DFT (PBE) predicts that a 2D form of AlBP2 (remark: doubtful: it includes the strain energy of another functional's geometry) has a mixing enthalpy ΔH_mix with respect to BP and AlP in the same 2D structure of 205.1 meV per atom.
r2SCAN meta-GGA predicts that a 2D form of AlB3P4 (remark: doubtful: it includes the strain energy of another functional's geometry) has a mixing enthalpy ΔH_mix with respect to BP and AlP in the same 2D structure of 208.8 meV per atom.